When AuBiSe₃Sr (P2₁/m) is calculated with r2SCAN meta-GGA, the lattice constant a is 8.378 Å, the lattice constant b is 4.094 Å, the lattice constant c is 10.04 Å, the density is 7.599 g/cm³, the mean distance to the nearest neighbour is 2.772 Å and the β of the conventional cell is 112.0 °.

We ran DFT (PBEsol) on a neutral Cr-on-Ti antisite in TiCrIr6 (P4/mmm) (32-atom cell) and found that its density of states within about 0.4 eV of the Fermi level is 0.749 states/eV per atom, its spin polarisation near the Fermi level is 28.47 %, its net spin moment of the cell is 4.102 μB and its largest spin moment on one atom is 1.486 μB.

We ran HSE06 hybrid DFT on Sn at the Ge position (Sn_{Ge}) (site 4 of 8) in Ge₈SSe₆Te (P1) (1 in 24) and found that its calculated widest gap near the Fermi level is 0.541 eV and its calculated gap between filled and empty levels is 0.541 eV.

We ran r2SCAN meta-GGA on Co₂Ge₇Ni₆SiY₄ (I4̄2m) and found that its density is 7.253 g/cm³, its mean distance to the nearest neighbour is 2.488 Å, its lattice constant a is 5.697 Å, its lattice constant c is 19.21 Å, its mean distance from Ge to its 4 nearest neighbours is 2.362 Å and its mean distance from Si to its 4 nearest neighbours is 2.305 Å.

When a neutral C vacancy (site 2 of 3) in Hf3Ta2C5 (C2/m) (30-atom cell, from the pure elements) is calculated with DFT (PBEsol), the formation energy is 0.8 eV.

We ran DFT (PBEsol) on CHfNZr(112̄0) surface (P3m1) (8.0 Å film) and found that its work function is 3.5 eV.

We ran TPSS on Ir at the Ta position (Ir_{Ta}) in wolframite indium tantalate (P2/c) (1 in 4) and found that its calculated widest gap near the Fermi level is 1.662 eV and its calculated gap between filled and empty levels is 0.000 eV.

We ran MACE-MPA-0 (machine-learned potential) on ZrCoSi (P4/nmm) and found that its lowest optical phonon at the zone centre (negative if imaginary) is 146.5 cm⁻¹.

We ran DFT (PBEsol) on the (110) surface of Sc2ZrPd3 (P4/mmm) (6.8 Å film) and found that its work function is 3.7 eV.

When BeSeTe₃Zn₃(010) surface (Cm) (6.2 Å film) is calculated with vdW-DF3-opt1, the ionization energy is 5.7 eV.

We ran r2SCAN meta-GGA on a neutral Ge vacancy in Ca3AuSn3Ge2 (P31m) (27-atom cell) and found that its density of states within about 0.4 eV of the Fermi level is 0.361 states/eV per atom.

When Au₄Nb(101̄1) surface (R3̄m) (10.0 Å film) is calculated with BEEF-vdW, the work function is 5.0 eV.

In experiments on MnAl (τ, P4/mmm), the ordered moment is 1.94 μB (for Mn). We ran r2SCAN meta-GGA on τ-manganese aluminum and found that its density of states within about 0.4 eV of the Fermi level is 0.522 states/eV per atom, its spin polarisation near the Fermi level is -40.67 % and its largest spin moment on one atom is 2.853 μB.

We ran DFT (PBEsol) on Co₆Fe₅Ga(001) surface (Immm) (6.0 Å film) and found that its work function is 5.0 eV.

When Al at the In position (Al_{In}) in chalcopyrite silver indium diselenide (I4̄2d) (1 in 8) is calculated with TM (remark: doubtful: it includes the strain energy of another functional's geometry), the substitution energy is -0.8 eV.

When B at the N position (B_{N}) (site 2 of 2) in silver tricyanomethanide (AgC₄N₃) (Ima2) (16.7% B) is calculated with DD-RSH-CAM, the calculated gap between filled and empty levels is 3.461 eV.

When the (010) surface of BiAlTe3 (P21/m) (16.6 Å film) is calculated with DFT-LDA, the electron affinity is 4.4 eV.

We ran DFT-LDA on a neutral Zr-site vacancy (V_{Zr}) (6-fold site) in Ge₂Zr₃ (P4/mbm) (30-atom cell, Zr-rich) (remark: doubtful: it includes the strain energy of another functional's geometry) and found that its formation energy is 3.9 eV.

We ran mBEEF on Nb3CAs (Cmcm) and found that its density of states within about 0.4 eV of the Fermi level is 0.536 states/eV per atom.

We ran HSE06+D3(BJ) on a neutral Ga-site vacancy (V_{Ga}) (site 2 of 3) in AlGa₃Se₄ (P6₃mc) (48-atom cell) and found that its calculated widest gap near the Fermi level is 0.719 eV and its calculated gap between filled and empty levels is 0.000 eV.

When Gd at the Ag position (Gd_{Ag}) in chalcopyrite silver aluminium telluride (1 in 10) is calculated with DFT (PBEsol) (remark: doubtful), the substitution energy is 0.2 eV.

When Ge₆Nb₂Ti(001) surface (C222) (20.3 Å film) is calculated with HISS, the density of states within about 0.2 eV of the Fermi level is 0.450 states/eV per atom.

We ran r2SCAN meta-GGA on K₂NaNbSe₄ (I4̄2m) and found that its formation energy is -1.3 eV per atom.

When a neutral Ba self-interstitial (Baᵢ) in AuBaSbTe₃ (P2₁/m) (24-atom cell) is calculated with TPSS, the calculated gap between filled and empty levels is 0.000 eV.

When MgNbRuIr (F-43m) is calculated with r2SCAN meta-GGA, the lattice constant a is 6.245 Å.

We ran rev-vdW-DF2 on AlW(110) surface (P4/nmm) (11.5 Å film) (remark: doubtful: it includes the strain energy of another functional's geometry) and found that its surface energy is 2.2 J/m².

We ran DFT-LDA on Hg substituting for Cu in a sheet of CuC4N2H4Cl2 (1 in 4) (remark: doubtful: the run may have ended in a false, metastable or unconverged electronic or spin state) and found that its work function is 5.2 eV.

We ran mBEEF on BaScCuTe3 (P21/m) and found that its calculated smallest direct gap is 0.552 eV.

When P at the S position (P_{S}) (site 2 of 2) in In₂S₂Se₂Zn (P1) (1 in 10) is calculated with HSE06 hybrid DFT, the calculated widest gap near the Fermi level is 1.439 eV, the calculated gap between filled and empty levels is 1.439 eV, the net spin moment of the cell is 1 μB and the largest spin moment on one atom is 0.475 μB.

We ran MACE-MPA-0 (machine-learned potential) on arsenopyrite-type AsFeSe(100) surface (10.7 Å film) and found that its surface energy is 1.0 J/m².

We ran r2SCAN meta-GGA on CdCl₂F₂Rb₂(100) surface (I4/mmm) (9.1 Å film) and found that its electron affinity is 2.0 eV.

When Pd at the Ir position (Pd_{Ir}) (site 2 of 3) in Ir₂NiSc₃ (P3̄m1) (1 in 12) is calculated with HSE06 hybrid DFT, the substitution energy is 0.3 eV.